Computed values

* FeScO3 [P63cm], (11-20) surface: r2SCAN+U surface energy γ 1.2 J/m^2
* O₆Sc₂SiSr [P2₁/c]: the learned potential PET-MAD, at its own relaxed structure and not DFT's volume after relaxation with a machine learning potential 12.47 Å^3/atom, MLIP formation energy (MLIP-relaxed structures) -3.497 eV atom⁻¹, ΔE_MLIP vs. competing phases (all phases MLIP-relaxed) 84 meV atom⁻¹